Computed values

At the r2SCAN+rVV10 level, the (110) surface of Ag3Hg2In3Te8 (space group No. 81) shows a surface energy of 0.36 J/m2.
At the r2SCAN, against HSE06's band edges level, Si-site S (S_Si) in 4H-carborundum (space group No. 186) shows a defect's donor level, below the conduction-band bottom of 0.82 eV, a defect's acceptor level, above the valence-band top of 2.88 eV and a defect's deepest level, from the nearer band edge of 1.11 eV.
According to r2SCAN, the (100) surface of SrMgO2 (space group Pnma) has a surface energy of 1.17 J/m2.
At the r2SCAN level, Au4MgZr (space group No. 12) shows a net moment of 0.00 μB/atom.
At the r2SCAN level, the (111) surface of MgRhSc4 (space group No. 216) shows a surface energy of 1.16 J/m2.
At the HSE06 level, IrMgO4 (space group No. 14) shows a largest atomic moment of 0.98 μB and a magnetisation of 0.00 T.
At the r2SCAN+rVV10 level, the (010) surface of ordered Mg0.5Zn0.5Te (space group No. 31) shows a semilocal electron affinity of 3.52 eV and a semilocal ionisation energy of 5.84 eV.
According to r2SCAN, Pt3Al (space group Pm-3m) has a shear modulus of 100 GPa and a Young's modulus of 265 GPa.
At the r2SCAN+rVV10 level, a neutral Ag vacancy in CsAg3Se2 (space group C2/m) (Ag-rich) shows a defect formation energy of 0.49 eV.
At the r2SCAN level, Cu3La4Si (space group No. 6) shows a density of 6.41 g/cm³, an energy above competing phases of 44 meV/atom, a cohesive energy of 4.31 eV/atom and a states at Fermi level of 0.83 per eV per atom.
According to the study of a defect (r2SCAN+rVV10, against HSE06's band edges), a N interstitial defect (N_i) in ordered In0.75Ga0.25Sb (space group No. 215) has a defect's formation energy in mid-gap, under the growth that favours it of 3.64 eV and an interstitial's formation energy in mid-gap, from its element of 2.61 eV.
According to r2SCAN, a dilute Ru solute in HfZrC2 (space group P4/mmm) has a heat of solution of Ru of 2.21 eV, a heat of solution of Ru at saturation of 2.21 eV and a change of volume by one atom of Ru of -6.8 Å³.
According to r2SCAN+rVV10, the (001) surface of In2P4SnZn (space group No. 82) has a surface energy of 1.03 J/m2.
According to r2SCAN, CoGe2MnPr (space group No. 119) (remark: 4f moments left out) has a largest atomic moment of 3.49 μB, a magnetisation of 0.00 T, a size of the spin polarisation at Fermi level of 0.00 % and a lead of parallel spins over the best other order of -68 meV per magnetic atom.
At the RPBE level, the (100) surface of antiperovskite InNSc3 (space group No. 221) (remark: on the Sc2N side of (100), next to Sc) shows a barrier to splitting adsorbed N2 in RPBE of 1.93 eV and an energy of N2's fragments side by side in RPBE of -3.08 eV.
At the r2SCAN level, La2Y3Ru2 (space group C2/m) shows an energy of the cheapest swap of two unlike atoms of 0.09 eV.